Simulation summary

We ran LDA on monoclinic Li3TaNb2Co3Al3 (space group No. 9) (remark: doubtful: it includes the strain energy of another functional's geometry) and found that its energy of formation is -0.21 eV/atom.

When orthorhombic Sc2ZrO (space group No. 65) is calculated with r2SCAN, the lattice constant a is 4.844 Å, the lattice constant b is 9.113 Å and the lattice constant c is 3.189 Å.

We ran rVV10 on P substituting for O in MoOCl3 (space group C2) (1 in 6) and found that its net spin moment of the cell is 5 μB.

When a (11-20)-oriented surface of hexagonal TaSn2 (space group No. 180) (8.9 Å thick) is calculated with r2SCAN, the work function is 4.19 eV.

When neutral antisite Ta on the Mo sublattice (next to 1 Mo and 7 Ta) in rhombohedral Ta4Mo3 (space group No. 166) (28-atom cell, Mo-rich growth conditions) is calculated with PET-MAD-S 1.6 (machine-learned potential), the defect formation energy is 0.73 eV.

When Cd-site Tl (site 5 of 5) in orthorhombic Cd5ZnSe5Te (space group No. 25) (substituted fraction x = 1/10) is calculated with r2SCAN, the lattice constant a is 4.340 Å, the lattice constant b is 4.366 Å, the lattice constant c is 18.59 Å, the mean distance from the doped site to its 4 nearest neighbours is 2.846 Å and the change in volume per atom is 2.057 %.

When BaSrLa2CoTe2O12 (space group R3) is calculated with MACE-MPA-0 (machine-learned potential), the shear modulus (Hill average) is 42.24 GPa, the Young's modulus (Hill average) is 110.5 GPa, the highest zone-centre vibration of the computed cell is 662.8 cm⁻¹, the energy of mixing from Ba2La2CoTe2O12 and Sr2La2CoTe2O12 in the R-3 structure is 3.055 meV/atom, the Poisson's ratio (Hill average) is 0.308 and the longitudinal speed of sound in a polycrystal is 4.894 km/s.

When Mg4AgIn5 (space group P4/mmm) is calculated with HSE06, the computed band gap is 0.00 eV.

When neutral antisite Ti on the Ge sublattice in hexagonal Ti6PtGe2 (space group No. 189) (relative to the pure elements, supercell of 27 atoms) is calculated with PET-OMat-S (machine-learned potential), the defect formation energy is 2.35 eV.

When Ti-site Hf in hexagonal Ti2GaN (space group No. 194) (substituted fraction x = 1/16) is calculated with optB88-vdW (remark: doubtful: it includes the strain energy of another functional's geometry), the substitution energy is 0.24 eV.

We ran r2SCAN+rVV10 on a (0001)-oriented surface of rhombohedral CoNi2Al4 (space group No. 166) (12.9 Å thick) and found that its work function is 4.41 eV.

We ran HSE06 on Bi substituting for Te in a sheet of TeSe2 (1 in 12) (remark: doubtful: the cells may differ in a second way, such as a distortion that only some of them made, so their differences needn't come from the stated change) and found that its ionization energy is 5.74 eV.

We ran r2SCAN on a neutral Mn monovacancy (11-fold site) in hexagonal CaMn6As4 (space group No. 187) (33-atom supercell) (remark: not the ground state) and found that its density of states within about 0.4 eV of the Fermi level is 0.581 states/eV per atom, its spin polarisation near the Fermi level is -15.08 %, its net spin moment of the cell is 58.08 μB and its largest spin moment on one atom is 3.850 μB.

We ran PBEsol on neutral antisite Nb on the W sublattice in tetragonal NbW (space group No. 129) (32-atom supercell) and found that its density of states within about 0.4 eV of the Fermi level is 0.681 states/eV per atom.

We ran HSE06 on the (11-20) surface of SrMg2H6 (space group P-31m) (10.2 Å film) (remark: doubtful: the cells may differ in a second way, such as a distortion that only some of them made, so their differences needn't come from the stated change) and found that its computed smallest direct gap is 3.969 eV.

We ran PBEsol on W substituting for Ga in Ti2GaC MAX phase (space group P63/mmc) (1 in 8) and found that its density of states within about 0.4 eV of the Fermi level is 0.526 states/eV per atom.

We ran PBEsol on C-site Cl in H-phase Ti2AlC (substituted fraction x = 1/8) and found that its density of states within about 0.4 eV of the Fermi level is 0.447 states/eV per atom.

When a neutral Sr monovacancy (next to 6 Cu, 1 Ga and 6 Sr) in orthorhombic Sr4Cu3Ga (space group No. 25) (relative to the pure elements, supercell of 32 atoms) is calculated with r2SCAN+SOC (remark: doubtful: it includes the strain energy of another functional's geometry), the defect formation energy is 1.60 eV.

When a neutral Cu monovacancy (site 4 of 5) in tetragonal NiAgCu5 (space group No. 107) (35-atom supercell) is calculated with vdW-DF3-opt1, the density of states within about 0.4 eV of the Fermi level is 0.574 states/eV per atom.

When a sheet of rhombohedral GeP (space group No. 166) (4 monolayers) is calculated with optB86b-vdW, the ionization energy is 4.97 eV.

When As substituting for Pd (11-fold site) in Pd2Ge (space group P31m) (1 in 18) is calculated with WC (remark: doubtful: it includes the strain energy of another functional's geometry), the substitution energy is 1.52 eV.

We ran r2SCAN on Be substituting for Mg in antifluorite Mg2Ge (space group Fm-3m) (1 in 32) and found that its substitution energy is 1.58 eV.

When CaBiBS4 (space group P-1) is calculated with HSE06+D3(BJ), the computed widest gap near the Fermi level is 2.566 eV and the computed gap between filled and empty levels is 2.566 eV.

When a (001)-oriented surface of tetragonal GeSi4 (space group No. 141) (hydrogen-terminated film, 6.8 Å thick) is calculated with LAK, the ionization energy is 5.47 eV.